Calculated properties

* ordered In₀.₅Sc₀.₅BN₂ in I4̄2m, No. 121: TASK (remark: doubtful) directionally averaged hole effective mass (harmonic mean) 1.528 m_0
* Ga2ScB3N6 in P-62m, on the lattice of Ga2AlB3N6: r2SCAN+D3(BJ) (remark: doubtful) directionally averaged hole effective mass (harmonic mean) 0.956 m_0
* C₁₈H₈N₄O₂ in C2/m, No. 12, uniaxial ε_[100] = +2%, ε⊥ = 0: HSE06+D3(BJ) (remark: doubtful) directionally averaged hole effective mass (harmonic mean) 2.516 m_0
* COTe in R3m, No. 160, at 1 GPa: DFT (r2SCAN) directionally averaged hole effective mass (harmonic mean) 1.420 m_0